DFT results

We ran HSE06 ΔSCF on r²SCAN+rVV10 geometries on an O atom (bonded to H and C) of intact adsorbed HCOOH on Si$_{0.5}$Ge$_{0.5}$(100)-p(2×2) (clean, asymmetric-dimer model) (surface concentration Γ = 0.82 nm⁻²) (remark: one random arrangement of the alloy; less sure, as electrons probably drifted into a level that the hole pulls down) and found that its core-level O 1s binding energy (from the vacuum level of the adsorbate-free surface, calibrated to one measured line) is 538.96 eV. When bond cleavage in NH$_{3}$* yielding NH$_{2}$* and H* on the (10-15) facet of Ru after preadsorption of 1.8 C5H4Et per nm² (A = 1.69 nm²) is calculated with r²SCAN+rVV10//rev-vdW-DF2 (remark: the same calculation in rev-vdW-DF2 missed its lab check on clean surfaces' barriers; any barrier to entering the layer is left out), the energy of the transition state relative to the gas-phase reactant is -0.24 eV. When an H atom (of a hydroxyl; nearest O at 0.970 and 2.03 Å; its O has In at 2.26 Å (which has 6 O), In at 2.38 Å (6 O), In at 2.46 Å (6 O)) at interstitial H (charge -1; as a hydroxyl; nearest metals In at 2.5 Å, In at 2.5 Å, In at 2.6 Å, In at 2.9 Å and In at 2.9 Å) in amorphous indium zinc oxide with an atomic In:Zn ratio of 5:1 is calculated with LAK on r²SCAN geometries (remark: such values missed their lab check, which had only other elements; a learned potential made the glass; the structure isn't a minimum in HSE06; it may ionize in a larger cell; metals trap two of the electrons, and in HSE06 such forms are almost never as stable as charge +1; includes a lasting rearrangement of the glass), the quadrupole coupling C_Q of ²H is 0.276 MHz and the field-gradient asymmetry η is 0.03. We ran LAK with a full core hole on r²SCAN geometries on an O atom (neighbours Ga at 1.94 Å (which has 5 O), Zn at 1.94 Å (4 O), In at 2.03 Å (5 O)) in amorphous indium gallium zinc oxide with an atomic ratio of In:Ga:Zn = 3:2:1 (melt-quench model no. 3, without defects, 1 eV smearing, energy calibration from the experimental ZnO peak position) (remark: such values missed their lab check; a learned potential made the glass) and found that its onset of the O K-edge absorption (where the cross-section reaches 0.25 Mb) is 531.44 eV, its centroid of the O K-edge absorption (over 528 to 548 eV) is 538.77 eV, its peak energy of the O K-edge absorption (1st of 2 peaks) is 534.2 eV and its peak energy of the O K-edge absorption (2nd of 2 peaks) is 536.6 eV. We ran rev-vdW-DF2//r²SCAN+rVV10 on the etch step (*CH2)SiF3 + HF(g) + H2O(g) → *CH3 + H2O(g) + SiF4(g) (HF breaking the last Si-C back bond, with H2O as the proton's relay) on hydroxylated α-cristobalite SiO$_{2}$(101) (4.9 OH/nm², single silanols) (in-plane cell area of 1.63 nm²) (remark: r2SCAN+rVV10 missed its lab check on barriers) and found that its activation barrier (from the adsorbed state) is 1.79 eV, its transition-state energy (relative to the separated reactants) is 0.42 eV and its reverse barrier (from the adsorbed products) is 2.01 eV. We ran r²SCAN on Ta self-diffusion along the Σ3 (112)[1-10] symmetric tilt grain boundary in bcc Ta (remark: this method missed its lab check) and found that its activation energy including any defect formation (along [1-10]) is 3.50 eV, its activation energy including any defect formation (along [11-1]) is 3.17 eV and its activation energy in the easiest direction minus the bulk's is -0.72 eV. We ran rev-vdW-DF2 on Cu in place of one Si atom in the top plane of the Si/Ti-terminated Ti5Si3(0001) surface (remark: this method missed its lab check on pure metals) and found that its substitution energy (Cu taken from solid Cu, Si returned to solid Si) is 1.91 eV and its segregation energy (from the like site 5.1 Å deep, negative if this site is favored) is -0.21 eV. We ran HISS on W substituting for Ga near the a-Al$_{2}$O$_{3}$/a-InGa$_{3}$Zn$_{2}$O$_{8}$ interface (4-coordinated site (all O) in amorphous InGa$_{3}$Zn$_{2}$O$_{8}$, 0.6 Å away from interface 1) (remark: one site in one model; includes a wider rearrangement of the stack; a lower state of another sort isn't counted; not converged with the cell's size) and found that its effective correlation energy U (charge +2) is -0.09 eV. We ran B3LYP-D4/C-PCM on the fifth transition state in the aqueous cleavage of the Si-N bond of Si(NHSiH3)(NH2)2-NHSiH3 (a cluster model of silicon nitride) by two HF (3 further explicit waters, etchant at 1 mol/L, its parts already together, associative path; at this point: H transfer) and found that its Si-N distance (bond to the leaving group) is 1.967 Å and its magnitude of the imaginary frequency is 989 cm-1. We ran ωB97M-V/SMD//B3LYP-D4 on the first transition state in the aqueous cleavage of the Ti-O bond of Ti(OH)3-OTi(OH)3 (a cluster model of TiO2) by HF (3 further explicit waters, etchant at 1 mol/L, a path on which the metal first binds the new group; at this point: Ti-F forms and H transfer) and found that its Ti-O Wiberg bond order (bond to the leaving group) is 1.1. When a Be–vacancy defect pair ($\mathrm{Be_{Ga}}$–$\mathrm{v_{As}}$) in CuAu-I ordered In$_{0.5}$Ga$_{0.5}$As (In and Ga in alternate (001) planes (the real alloy is mostly random), charge +2, Cs symmetry, local vibrational mode: the 3rd highest of 3) is calculated with r²SCAN, the share of the mode's kinetic energy (on the defect's Be) is 0.92, the share of the mode's kinetic energy (on an As 2.21 Å from the defect's Be) is 0.03 and the angle of the motion from the c axis (for the defect's Be) is 51 degrees. We ran r²SCAN+rVV10 on one Re atom on suspended single-layer 1H-WSe$_{2}$ with a pair of neighbouring V_Se in the upper face (remark: not checked against measurements; assumes that the spin changes freely; leaving the opening costs more) and found that its barrier to pass through the sheet from where it lands (from above) is 1.62 eV and its barrier to pass through the sheet from where it lands (from below) is 1.14 eV.